First-principles data

Q: What does SCAN+rVV10 give for PdCu₄Ni₂ (space group P1̄) (remark: doubtful: it includes the strain energy of another functional's geometry)?
A: The formation energy is 0.0 eV/atom.

Q: What does GGA-PBEsol give for Ba₆NiCu (space group P3̄1c)?
A: The formation energy is 0.0 eV/atom.

In the lab, SiO2 (P42/mnm) shows a formation enthalpy of -874.4 kJ/mol (stishovite, 298 K).
Task: estimate the LDA result for rutile-type SiO₂.
Answer: formation energy -3.1 eV/atom

Task: estimate the r²SCAN result for Pb4SnS2Se3 (space group R-3m).
Answer: formation energy -0.6 eV/atom

Task: estimate the PET-OMat-S (machine-learned potential) result for CsKGe₂As₂ (space group P3m1).
Answer: formation energy -0.3 eV/atom

Task: estimate the GGA-PBEsol result for Mo₆CoMn₂Ni₃ (space group P4mm).
Answer: formation energy 0.1 eV/atom

Q: What does SevenNet-l3i5 (machine-learned potential) give for Cd5Hg2Te7 (space group R3m)?
A: The formation energy is -0.4 eV/atom.

Task: estimate the r²SCAN result for TiMoTaC3 (space group C2/m).
Answer: formation energy -0.6 eV/atom